First-principles data

With r2SCAN, we obtain for Ga3AlN4 [P-43m] a net magnetization of 0.00 μ_B/atom. Calculations on Y8Ga15Sb [P3m1] with r2SCAN yield a net magnetization of 0.00 μ_B/atom. With r2SCAN, we obtain for HfMoN [P4/nmm] a net magnetization of 0.00 μ_B/atom. Calculations on Cu3Au-type Pt3Zn with r2SCAN yield a net magnetization of 0.00 μ_B/atom. With r2SCAN, we obtain for BaPdPtIn2 [P4/nmm] a net magnetization of 0.00 μ_B/atom. Calculations on ScCrV2O6 [R3] with HSE06 yield a net magnetization of 0.00 μ_B/atom. Calculations on copper(II) hydrogen sulfate (Cu(HSO4)2) [P21/c] with r²SCAN+U (remark: the magnetic order is undecided) yield a net magnetization of 0.08 μ_B/atom. With r²SCAN+U, we obtain for MgNi2O4 [Cccm] a net magnetization of 0.00 μ_B/atom. Calculations on LiAu2TaO4 [C2/c] with HSE06 yield a net magnetization of 0.00 μ_B/atom. With r²SCAN+rVV10, we obtain for BeCO3 [I41/acd] a net magnetization of 0.00 μ_B/atom. Calculations on Sr8O7(O2) [P4/mmm] with r2SCAN yield a net magnetization of 0.00 μ_B/atom. With r2SCAN, we obtain for Pt4Bi3Sb5 [Pm] a net magnetization of 0.00 μ_B/atom. With r2SCAN, we obtain for Sm2YAu3Sb4 [I-42d] (remark: 4f moments left out) a net magnetization of 0.00 μ_B/atom. Calculations on Li4Cu2Zn7Al4Se16 [I-42m] with r2SCAN yield a net magnetization of 0.00 μ_B/atom. Calculations on K2Zn3Te4 [Ibam] with r²SCAN+rVV10 yield a net magnetization of 0.00 μ_B/atom. Calculations on Cu5Be10Co3Ga2O10 [P3m1] with r2SCAN (remark: the magnetic order is undecided) yield a net magnetization of 0.18 μ_B/atom. With r2SCAN, we obtain for Cs3VS4 [Pnma] a net magnetization of 0.00 μ_B/atom. With r2SCAN, we obtain for Cu2Co2Te5Se [Pmmn] (remark: the magnetic order is undecided) a net magnetization of 0.06 μ_B/atom. With r2SCAN, we obtain for RaYPd4Ge2Si2 [P4/mmm] a net magnetization of 0.00 μ_B/atom. Calculations on Hf2Ta8CuC9N2 [R-3m] with r2SCAN yield a net magnetization of 0.00 μ_B/atom. Calculations on ThTiN2 [Cmcm] with r2SCAN yield a net magnetization of 0.00 μ_B/atom. Calculations on Gd16NbSi7O40 [P1] with r2SCAN (remark: the magnetic order is undecided) yield a net magnetization of 0.02 μ_B/atom. With r2SCAN, we obtain for Mg2AuI5 [C2/m] a net magnetization of 0.00 μ_B/atom. With HSE06, we obtain for Ca12RhCu11As12 [P-62m] a net magnetization of 0.00 μ_B/atom.